First-principles data

compound & symmetry & system & theory & remark & result \\
\hline
tetragonal AgCuZnSnTe$_4$ & I-4, no. 82 & hole carriers & HSE06 + spin-orbit coupling & - & absolute Seebeck coefficient S(T = 300 K) at doping level N = 1e+18 cm⁻³ 414 μV K⁻¹; absolute Seebeck coefficient S(T = 300 K) at doping level N = 1e+19 cm⁻³ 232 μV K⁻¹; absolute Seebeck coefficient S(T = 300 K) at doping level N = 1e+20 cm⁻³ 85 μV K⁻¹; absolute Seebeck coefficient S(T = 300 K) at doping level N = 1e+21 cm⁻³ 28 μV K⁻¹ \\
Y4Zr3O12 & P-1 & holes & HSE06 + spin-orbit coupling & - & absolute Seebeck coefficient S(T = 300 K) at doping level N = 1e+18 cm⁻³ 724 μV K⁻¹; absolute Seebeck coefficient S(T = 300 K) at doping level N = 1e+19 cm⁻³ 526 μV K⁻¹; absolute Seebeck coefficient S(T = 300 K) at doping level N = 1e+20 cm⁻³ 331 μV K⁻¹; absolute Seebeck coefficient S(T = 300 K) at doping level N = 1e+21 cm⁻³ 150 μV K⁻¹ \\
orthorhombic CaCuAsO$_4$ & Imma, no. 74 & hole carriers & HSE06 + spin-orbit coupling & - & absolute Seebeck coefficient S(T = 300 K) at doping level N = 1e+18 cm⁻³ 567 μV K⁻¹; absolute Seebeck coefficient S(T = 300 K) at doping level N = 1e+19 cm⁻³ 370 μV K⁻¹; absolute Seebeck coefficient S(T = 300 K) at doping level N = 1e+20 cm⁻³ 182 μV K⁻¹; absolute Seebeck coefficient S(T = 300 K) at doping level N = 1e+21 cm⁻³ 67 μV K⁻¹ \\
monoclinic C$_4$H$_5$LiO$_6$ & P2$_1$, no. 4 & n-type carriers & r²SCAN + spin-orbit coupling & The electrons are so heavy that they may hop rather than move in bands, which the calculation assumes & absolute Seebeck coefficient S(T = 300 K) at doping level N = 1e+18 cm⁻³ -788 μV K⁻¹; absolute Seebeck coefficient S(T = 300 K) at doping level N = 1e+19 cm⁻³ -590 μV K⁻¹; absolute Seebeck coefficient S(T = 300 K) at doping level N = 1e+20 cm⁻³ -392 μV K⁻¹; absolute Seebeck coefficient S(T = 300 K) at doping level N = 1e+21 cm⁻³ -195 μV K⁻¹ \\
tetragonal NdPt$_3$B & P4mm, no. 99 & hole carriers & HSE06 & - & absolute Seebeck coefficient S(T = 300 K) at doping level N = 1e+18 cm⁻³ 0 μV K⁻¹; absolute Seebeck coefficient S(T = 300 K) at doping level N = 1e+19 cm⁻³ 0 μV K⁻¹; absolute Seebeck coefficient S(T = 300 K) at doping level N = 1e+20 cm⁻³ 0 μV K⁻¹; absolute Seebeck coefficient S(T = 300 K) at doping level N = 1e+21 cm⁻³ 3 μV K⁻¹ \\
hexagonal YNbN$_2$ & P6$_3$/mmc, no. 194 & hole carriers & r²SCAN + spin-orbit coupling & The undoped crystal's own electrons and holes change the coefficient by 10 μV/K or more up to 10¹⁸ per cm³ at 300 K, up to 10¹⁹ at 600 K and up to 10²⁰ at 900 K, and the second set's often at heavier doping and lower temperature too. Those values, of which some even have their sign reversed, hang on the gap, and on giving electrons and holes the same relaxation time. r2SCAN usually makes a gap too narrow. HSE06 gives these bands a gap of 0.35 eV & absolute Seebeck coefficient S(T = 300 K) at doping level N = 1e+18 cm⁻³ 112 μV K⁻¹; absolute Seebeck coefficient S(T = 300 K) at doping level N = 1e+19 cm⁻³ 114 μV K⁻¹; absolute Seebeck coefficient S(T = 300 K) at doping level N = 1e+20 cm⁻³ 37 μV K⁻¹ \\
tetragonal YNbO4 & I41/a & holes & r²SCAN + spin-orbit coupling & - & absolute Seebeck coefficient S(T = 300 K) at doping level N = 1e+18 cm⁻³ 736 μV K⁻¹; absolute Seebeck coefficient S(T = 300 K) at doping level N = 1e+19 cm⁻³ 538 μV K⁻¹; absolute Seebeck coefficient S(T = 300 K) at doping level N = 1e+20 cm⁻³ 342 μV K⁻¹; absolute Seebeck coefficient S(T = 300 K) at doping level N = 1e+21 cm⁻³ 161 μV K⁻¹ \\
orthorhombic Ca$_3$InP$_3$ & Pnma, no. 62 & hole carriers & r²SCAN + spin-orbit coupling & - & absolute Seebeck coefficient S(T = 300 K) at doping level N = 1e+18 cm⁻³ 454 μV K⁻¹; absolute Seebeck coefficient S(T = 300 K) at doping level N = 1e+19 cm⁻³ 265 μV K⁻¹; absolute Seebeck coefficient S(T = 300 K) at doping level N = 1e+20 cm⁻³ 118 μV K⁻¹; absolute Seebeck coefficient S(T = 300 K) at doping level N = 1e+21 cm⁻³ 26 μV K⁻¹ \\
Ag2PdP2O7 & C2/c & holes & r²SCAN + spin-orbit coupling & The undoped crystal's own electrons and holes change the coefficient by 10 μV/K or more up to 10¹⁸ per cm³ at 900 K, and the second set's often at heavier doping and lower temperature too. Those values hang on the gap, and on giving electrons and holes the same relaxation time. r2SCAN usually makes a gap too narrow. HSE06 gives these bands a gap of 3.13 eV & absolute Seebeck coefficient S(T = 300 K) at doping level N = 1e+18 cm⁻³ 642 μV K⁻¹; absolute Seebeck coefficient S(T = 300 K) at doping level N = 1e+19 cm⁻³ 445 μV K⁻¹; absolute Seebeck coefficient S(T = 300 K) at doping level N = 1e+20 cm⁻³ 256 μV K⁻¹; absolute Seebeck coefficient S(T = 300 K) at doping level N = 1e+21 cm⁻³ 105 μV K⁻¹ \\
orthorhombic CuAlTeSe & I2$_1$2$_1$2$_1$, no. 24 & hole carriers & HSE06 + spin-orbit coupling & - & absolute Seebeck coefficient S(T = 300 K) at doping level N = 1e+18 cm⁻³ 456 μV K⁻¹; absolute Seebeck coefficient S(T = 300 K) at doping level N = 1e+19 cm⁻³ 272 μV K⁻¹; absolute Seebeck coefficient S(T = 300 K) at doping level N = 1e+20 cm⁻³ 128 μV K⁻¹; absolute Seebeck coefficient S(T = 300 K) at doping level N = 1e+21 cm⁻³ 60 μV K⁻¹ \\
Ca4BiAsO & I4mm & holes & r²SCAN + spin-orbit coupling & - & absolute Seebeck coefficient S(T = 300 K) at doping level N = 1e+18 cm⁻³ 387 μV K⁻¹; absolute Seebeck coefficient S(T = 300 K) at doping level N = 1e+19 cm⁻³ 201 μV K⁻¹; absolute Seebeck coefficient S(T = 300 K) at doping level N = 1e+20 cm⁻³ 73 μV K⁻¹; absolute Seebeck coefficient S(T = 300 K) at doping level N = 1e+21 cm⁻³ 29 μV K⁻¹ \\
GeAs2O7 & P-1 & holes & r²SCAN + spin-orbit coupling & The holes are so heavy that they may hop rather than move in bands, which the calculation assumes & absolute Seebeck coefficient S(T = 300 K) at doping level N = 1e+18 cm⁻³ 708 μV K⁻¹; absolute Seebeck coefficient S(T = 300 K) at doping level N = 1e+19 cm⁻³ 510 μV K⁻¹; absolute Seebeck coefficient S(T = 300 K) at doping level N = 1e+20 cm⁻³ 313 μV K⁻¹; absolute Seebeck coefficient S(T = 300 K) at doping level N = 1e+21 cm⁻³ 126 μV K⁻¹ \\
rhombohedral Ba$_2$LuBiO$_6$ & R-3, no. 148 & n-type carriers & r²SCAN + spin-orbit coupling & - & absolute Seebeck coefficient S(T = 300 K) at doping level N = 1e+18 cm⁻³ -366 μV K⁻¹; absolute Seebeck coefficient S(T = 300 K) at doping level N = 1e+19 cm⁻³ -180 μV K⁻¹; absolute Seebeck coefficient S(T = 300 K) at doping level N = 1e+20 cm⁻³ -63 μV K⁻¹; absolute Seebeck coefficient S(T = 300 K) at doping level N = 1e+21 cm⁻³ -37 μV K⁻¹ \\
monoclinic Au$_3$SnP$_7$ & P2$_1$/m, no. 11 & hole carriers & r²SCAN + spin-orbit coupling & The undoped crystal's own electrons and holes change the coefficient by 10 μV/K or more up to 10¹⁹ per cm³ at 300 K, up to 10²⁰ at 600 K and up to 10²⁰ at 900 K, and the second set's often at heavier doping and lower temperature too. Those values, of which some even have their sign reversed, hang on the gap, and on giving electrons and holes the same relaxation time. r2SCAN usually makes a gap too narrow. HSE06 gives these bands a gap of 0.47 eV & absolute Seebeck coefficient S(T = 300 K) at doping level N = 1e+18 cm⁻³ 88 μV K⁻¹; absolute Seebeck coefficient S(T = 300 K) at doping level N = 1e+19 cm⁻³ 267 μV K⁻¹; absolute Seebeck coefficient S(T = 300 K) at doping level N = 1e+20 cm⁻³ 121 μV K⁻¹; absolute Seebeck coefficient S(T = 300 K) at doping level N = 1e+21 cm⁻³ 24 μV K⁻¹ \\
monoclinic ordered Sb$_2$Te$_{1.5}$Se$_{1.5}$ & Cm, no. 8 & hole carriers & HSE06 + spin-orbit coupling & - & absolute Seebeck coefficient S(T = 300 K) at doping level N = 1e+18 cm⁻³ 131 μV K⁻¹; absolute Seebeck coefficient S(T = 300 K) at doping level N = 1e+19 cm⁻³ 85 μV K⁻¹; absolute Seebeck coefficient S(T = 300 K) at doping level N = 1e+20 cm⁻³ 104 μV K⁻¹ \\
rhombohedral K$_2$Pb(SO$_4$)$_2$ & R-3m, no. 166 & hole carriers & r²SCAN + spin-orbit coupling & - & absolute Seebeck coefficient S(T = 300 K) at doping level N = 1e+18 cm⁻³ 730 μV K⁻¹; absolute Seebeck coefficient S(T = 300 K) at doping level N = 1e+19 cm⁻³ 532 μV K⁻¹; absolute Seebeck coefficient S(T = 300 K) at doping level N = 1e+20 cm⁻³ 333 μV K⁻¹; absolute Seebeck coefficient S(T = 300 K) at doping level N = 1e+21 cm⁻³ 137 μV K⁻¹ \\